Compound  Space group  Theory  Result
NiSi2  Fm-3m  PBEsol  shear modulus of elasticity 52 GPa; Young's modulus E 142 GPa
ordered GeTe0.5S0.5  P2_1/m  r2SCAN  formation enthalpy -0.08 eV per atom